Calculated properties

Formula & Space group & Functional & Remark & Energy of mixing from La2YIn3S6 and La2YIn3Se6 in the C2/m structure [meV/atom] \\
\hline
La$_{2}$YIn$_{3}$SeS$_{5}$ & #8 & SOGGA & doubtful: it includes the strain energy of another functional's geometry & -1.618 \\